Calculated properties

- SnCl4 adsorbed on the α-cristobalite SiO2 (101) surface (4.9 single silanols nm⁻²), non-dissociative adsorption, θ = 0.61 nm⁻²: rev-vdW-DF2//r²SCAN+rVV10 (remark: the same calculation in r2SCAN+rVV10 missed its lab check) adsorption energy (negative if bound) -0.51 eV
- SiMe3(NMe2) adsorbed on Si(100)-(2×1), with one F on each dimer atom, non-dissociative adsorption, θ = 0.85 nm⁻²: rev-vdW-DF2//r²SCAN+rVV10 (remark: not checked against measurements) adsorption energy (negative if bound) -0.54 eV
- H2O2/hydroxylated m-HfO2(-111), OH density 2.3 nm⁻² terminal and 2.3 nm⁻² bridging, non-dissociative adsorption, θ = 0.76 nm⁻²: ωB97M-V//r²SCAN+rVV10 (remark: not checked against measurements) adsorption energy (negative if bound) -1.54 eV